alpha-Al2O3, P(Al) center, charge -3, spin 1/2, about C1 symmetry, nucleus: Al with 3 O at 1.79 Å, 2.31 Å from the atom with the most spin by HSE (remark: this charge is never the stable one; the isotropic part lacks core polarization) -> isotropic ²⁷Al HFCC -24.9 MHz, b(²⁷Al) = (A∥ − A_iso)/2 -0.41 MHz